Computed values

We ran BEEF-vdW on a Fe atom occupying a Sn lattice site (Fe_Sn) in orthorhombic strontium orthostannate (Sr2SnO4) (Cmce, orthorhombic) (1 in 4) and found that its total spin magnetic moment of the cell is 4 Bohr magnetons and its largest local spin magnetic moment μ_spin is 3.182 Bohr magnetons.

We ran r²SCAN on a neutral native Ge interstitial (Ge_i) in trigonal La3AgAl3Ge2 (lanthanum silver aluminum germanide) (P31m, trigonal) (27-atom cell) and found that its density of states N(E) averaged over approximately EF ± 0.4 eV is 0.404 states/eV per atom.

We ran PET-OMat-S (machine-learned potential) on rhombohedral Hf2Ta2V3C7 (hafnium tantalum vanadium carbide) (R-3m, rhombohedral) and found that its second-order elastic constant C44 is 190.0 GPa and its Poisson's ratio (Voigt–Reuss–Hill average) is 0.230.

When a (100) slab of tetragonal Cs2SnCl2I2 (I4/mmm, tetragonal) (13.8 Å film) is calculated with TM (remark: doubtful: it includes the strain energy of another functional's geometry), the surface energy σ is 0.17 J/m^2.

We ran PBEsol on hexagonal Y2Pt3Cu intermetallic (P6_3/mmc, hexagonal) and found that its density of states N(E) averaged over approximately EF ± 0.4 eV is 0.427 states/eV per atom, its Voigt–Reuss–Hill shear modulus is 68.38 GPa, its Hill-averaged Young's modulus is 179.8 GPa, its second-order elastic constant C11 is 285.3 GPa, its second-order elastic constant C12 is 105.5 GPa and its second-order elastic constant C13 is 99.78 GPa.

When a neutral Mg-on-Pd antisite in MgLaPdSi2 (I-4m2) (25-atom cell) is calculated with r²SCAN, the average outward movement of the atoms coordinating the defect site is 0.077 Å and the maximum atomic displacement in the host lattice is 0.083 Å.

When a Cl atom occupying an O lattice site (Cl_O) in trigonal potassium sulfite (K2SO3) (P-3m1, trigonal) (1 in 18) is calculated with TASK, the total spin magnetic moment of the cell is 1 Bohr magnetons and the largest local spin magnetic moment μ_spin is 0.358 Bohr magnetons.

We ran r²SCAN on a (110) slab of orthorhombic Sc2NiIn2Sn4 intermetallic (Cmmm, orthorhombic) (12.4 Å film) and found that its surface energy σ is 0.93 J/m^2.